Compound; Method; Adatom–Ge bond length (shortest) at the lowest-barrier diffusion transition state [Å]; Height above the topmost atom of the clean surface at the saddle point of the lowest-barrier hop [Å]; Bader charge in the transition state (TS) of the easiest hop [e]; Size of the adatom's Hirshfeld spin moment at the activated state of the easiest hop [Bohr magnetons]
lone Ag atom adsorbed on H-covered Ge(100)-2×1 (two H per dimer, one on each Ge atom); r2SCAN+rVV10; 2.72; -0.91; 0.04; 0.40